DFT results

[DFT (r2SCAN)] BeZnGe2As4 in Pc, anion: As: ΔE_hydrolysis (to AsH3) = -2.22 eV per H₂O
[r2SCAN+rVV10] Mg8MoCd7Sn15BAs32 in P1, #1, anion: As: ΔE_hydrolysis (to AsH3) = -1.63 eV per H₂O